DFT results

## gas-phase dissociative ionization e⁻ + La(tBu)Cl2 → LaCl2⁺ + tBu + 2 e⁻
r2SCAN-D4//ωB97X-D3(BJ) results
remark: not checked against measurements
thermodynamic energy threshold E_thr at 0 K: 8.20 eV

## amorphous GaZnO_x (Ga/Zn = 1/5), Zn atom (neighbours O at 1.85, 1.96, 2.09 and 2.13 Å; nearest metal Zn at 2.80 Å; 5.38 Å from the defect) at an O vacancy (charge +1; the missing O was bonded to 4 Zn; nearest metals Zn at 1.8 Å, Zn at 1.9 Å, Zn at 2.0 Å, Zn at 2.4 Å and Zn at 3.1 Å)
HSE06 on r2SCAN geometries results
remark: not checked against measurements; a learned potential made the glass; the isotropic part lacks core polarization; this form is never the stable one in HSE06
⁶⁷Zn isotropic hyperfine parameter A_iso: 10.7 MHz
smallest-magnitude principal component of the zinc-67 hyperfine interaction: 10.0 MHz
principal ⁶⁷Zn HFCC (middle in magnitude): 10.1 MHz
⁶⁷Zn hyperfine tensor eigenvalue of greatest magnitude: 11.9 MHz

## IGZO (P2/m), diffusion of interstitial Na, with its cations ordered, path: the lowest for long-range travel along one line, charge +1
HSE results
remark: not checked against measurements
E_m: 0.70 eV

## amorphous 1:3:2 indium-gallium-zinc oxide, O atom (bonded to 1 In, 1 Ga and 2 Zn at 1.91 to 2.20 Å), pristine, quenched model 7
LAK on r2SCAN geometries results
remark: such values missed their lab check; a learned potential made the glass
¹⁷O quadrupolar coupling constant C_Q: -2.96 MHz